When the bond-breaking step (CH3)3CNH2* → CH3C(CH2)(CH3)NH2* + hydrogen adatom on molybdenum (110) with a preadsorbed N(CH3)2 density of 3.6 nm⁻² (lateral cell area: 1.12 nm²) is calculated with rev-vdW-DF2 (remark: the layer rearranges into a higher form than its reference, and a lower one may exist), the r(C···H) of the scissile bond in the transition structure is 1.53 angstrom, the ν_imag of the transition state (magnitude, slab frozen) is 1148 cm^-1, the net charge on the adsorbate at the saddle point (Bader partitioning) is -0.40 e and the ZPVE correction to the forward barrier height is -0.17 eV. We ran rev-vdW-DF2 on the reaction Pt(CH3)2(cod)* + O* → Pt(CH2)(CH3)(cod)* + OH* on Pt(111) (cod: 1,5-cyclooctadiene) (remark: a lower path, on which other bonds change too, may exist; a much lower path may exist) and found that its r(C···H) of the scissile bond in the transition structure is 1.31 angstrom, its length of the forming H-O bond in the transition state is 1.58 angstrom, its ν_imag of the transition state (magnitude, slab frozen) is 646 cm^-1, its net charge on the adsorbate at the saddle point (Bader partitioning) is -0.09 e and its ZPVE correction to the forward barrier height is -0.08 eV. When the reaction Ni(iPr-amd)2* → Ni(CH3CH(CH3)NC(CH3)NC(CH3)CH3)(iPr-amd)* + H* on Al/Ni-terminated NiAl(110) precovered with 12.2 Al per nm² (1.64 nm² cell, iPr-amd: N,N'-diisopropylacetamidinate) is calculated with rev-vdW-DF2 (remark: the surface itself rearranges), the r(C···H) of the scissile bond in the transition structure is 1.88 angstrom, the ν_imag of the transition state (magnitude, slab frozen) is 330 cm^-1, the net charge on the adsorbate at the saddle point (Bader partitioning) is -2.90 e and the ZPVE correction to the forward barrier height is -0.19 eV. When the reaction Cu(dmap)2* → Cu(CH3N(CH3)CH2C(CH3)O)(dmap)* + H* on Al-terminated θ-CuAl2(001) precovered with 5.5 C2H5 per nm², dmap being 1-dimethylamino-2-propoxide (1.83 nm² cell, dmap: 1-dimethylamino-2-propoxide) is calculated with rev-vdW-DF2 (remark: the surface itself rearranges; the layer rearranges into a higher form than its reference, and a lower one may exist), the r(C···H) of the scissile bond in the transition structure is 2.34 angstrom, the ν_imag of the transition state (magnitude, slab frozen) is 235 cm^-1, the net charge on the adsorbate at the saddle point (Bader partitioning) is -2.74 e and the ZPVE correction to the forward barrier height is -0.23 eV. We ran rev-vdW-DF2 on the bond-breaking step CH3CH2OH* → CH2CH2OH* + hydrogen adatom on iridium (111) with a preadsorbed CH2CHCH2 density of 2.9 nm⁻² (lateral cell area: 1.03 nm²) and found that its r(C···H) of the scissile bond in the transition structure is 1.45 angstrom, its ν_imag of the transition state (magnitude, slab frozen) is 843 cm^-1, its net charge on the adsorbate at the saddle point (Bader partitioning) is 0.06 e and its ZPVE correction to the forward barrier height is -0.11 eV. When the reaction Ru(PhEt)(chd)* → Ru(cyclo[CH2CHCHCHCHCH])(PhEt)* + H* on Ru(10-15) precovered with 5.9 CO per nm² (1.69 nm² cell, PhEt: ethylbenzene, chd: 1,3-cyclohexadiene) is calculated with rev-vdW-DF2, the r(C···H) of the scissile bond in the transition structure is 1.61 angstrom, the ν_imag of the transition state (magnitude, slab frozen) is 851 cm^-1, the net charge on the adsorbate at the saddle point (Bader partitioning) is -0.24 e and the ZPVE correction to the forward barrier height is -0.11 eV. We ran rev-vdW-DF2 on the reaction CH2C* → CHC* + H* on Al-terminated Al3Ti(110) precovered with 10.7 C per nm² (1.4 nm² cell) (remark: the layer has a lower arrangement that the search missed; the surface itself rearranges; counts from the reactant's rearranged layer; may include a further rebuilding of the surface) and found that its r(C···H) of the scissile bond in the transition structure is 1.50 angstrom, its ν_imag of the transition state (magnitude, slab frozen) is 513 cm^-1 and its ZPVE correction to the forward barrier height is -0.14 eV. When the surface reaction cyclo[CH(CH2CH3)CH2CH2CH2CH2](ads) → cyclo[C(CH2CH3)CH2CH2CH2CH2](ads) + H(ads) on Rh(100) is calculated with rev-vdW-DF2, the r(C···H) of the scissile bond in the transition structure is 1.55 angstrom, the ν_imag of the transition state (magnitude, slab frozen) is 797 cm^-1, the net charge on the adsorbate at the saddle point (Bader partitioning) is 0.02 e and the ZPVE correction to the forward barrier height is -0.17 eV.